When La$_2$IrGa$_7$ (P$\bar{4}$m2) is calculated with r2SCAN meta-GGA, the ε$_2$ at 0.5 eV excluding the intraband (Drude) term is 59, the ε$_2$ at 0.75 eV excluding the intraband (Drude) term is 48, the ε$_2$ at 1 eV excluding the intraband (Drude) term is 44, the ε$_2$ at 1.25 eV excluding the intraband (Drude) term is 33, the ε$_2$ at 1.5 eV excluding the intraband (Drude) term is 34 and the ε$_2$ at 2 eV excluding the intraband (Drude) term is 34.

When YRhGa$_2$ (Cmcm) is calculated with r2SCAN meta-GGA, the D(E$_F$) is 0.64 per eV per atom.